First-principles data

* SiHF2 adsorbed on the Ru(0001) surface: RPBE//rev-vdW-DF2 (remark: the same calculation in rev-vdW-DF2 missed its lab check) formation energy taking HF(g), SiH4(g) and H2(g) as reference states -3.57 eV